Calculated properties

Crystal, System, Theory, Remark, Result
bare Cu(111) slab, "reaction [C2H5O]* + Hf(OtBu)4 → OtBu* + [C2H5O]Hf(OtBu)3 (Hf(OtBu)4 = tetrakis(tert-butoxo)hafnium) at a full inhibitor layer of ethanol (bound by EtOH → C2H5O* + ½ H2; 4.7 per nm²), less one molecule per cell,, 1.48 nm² periodic slab, gas held at 10 Pa", transition-state theory on r2SCAN+rVV10, "not checked against measurements; from a constrained structure, not a true saddle; with estimated vibrations", Arrhenius activation energy of the reaction from the adsorbed state (250 °C) 1.25 eV; log10 of the prefactor of the reaction from the adsorbed state in s⁻¹ (250 °C) 12.7; log10 of the rate constant of the reaction from the adsorbed state in s⁻¹ (250 °C) 0.6; log10 of the reverse rate constant in s⁻¹ (250 °C) -0.9; log10 of the reaction probability per collision (250 °C) -11.9
amorphous In-Ga-Zn oxide (In:Ga:Zn = 1:3:2), "O atom (bonded to 1 In, 2 Ga and 1 Zn; 3.66 Å from the defect) at interstitial H (charge +1; as a hydroxyl; nearest metals Ga at 2.4 Å, Zn at 2.5 Å, Zn at 2.8 Å, Zn at 2.9 Å and Zn at 2.9 Å)", HSE06 on r2SCAN geometries, such values missed their lab check; a learned potential made the glass, quadrupole coupling C_Q of ¹⁷O 3.07 MHz